formula, functional, remark, activation energy including any defect formation (along [001]) [eV], activation energy including any defect formation (along [1-30]) [eV], activation energy in the easiest direction minus the bulk's [eV], "activation energy in the easiest direction minus the bulk's, plus the segregation energy [eV]"
Ag grain-boundary diffusion in fcc Cu along the Σ5 (310)[001] symmetric tilt boundary, RPBE, the same calculation in r2SCAN missed its lab check; may depend on the cell's width, 1.34, 1.40, -0.22, -0.88